DFT results

rev-vdW-DF2 predicts that a thin (101)-oriented layer of Sc3Ru2Pt (thickness ≈ 12 Å, indexed as {310} in the underlying cubic cell, Rh substituted for the outermost Ru) (remark: doubtful) has an average DOS within approximately ±0.2 eV of the Fermi level of 0.509 states/eV per atom. DFT (LDA) gives hexagonal cobalt(II) sulfide an average DOS within approximately ±0.2 eV of the Fermi level of 0.844 states/eV per atom and an average band velocity magnitude at EF of 3.170 10⁵ m/s. DFT (r2SCAN) gives the (0001) surface of Rh3Ga2Al2 (R-3m, no. 166) (t_film = 13.5 Å) an average DOS within approximately ±0.2 eV of the Fermi level of 0.474 states/eV per atom. DFT (r2SCAN) gives SmRh (Pm-3m, no. 221) an average DOS within approximately ±0.2 eV of the Fermi level of 3.680 states/eV per atom, an average band velocity magnitude at EF of 0.977 10⁵ m/s, a spin polarization near the Fermi level of 82.18 % and a maximum atom-resolved spin moment of 5.237 μB.